DFT results

formula  symmetry  case  experimental value  theory  result
ordered In$_{0.5}$Ga$_{0.5}$Se  #186  -  -  HSE06@PBE  calculated band gap 1.06 eV
MoSi2-type FeAl$_2$  -  -  -  r2SCAN+rVV10  calculated smallest direct gap 0.706 eV
WSiC$_2$  #186  neutral point defect V$_{C}$ (4-fold site), 32-atom supercell, elemental reference states  -  PBE  formation energy 0.40 eV
beta-Si$_3$N$_4$(0001) surface  -  4.4 Å slab  Si3N4 (amorphous): electron affinity = 2.1 eV  PBEsol  electron affinity 4.62 eV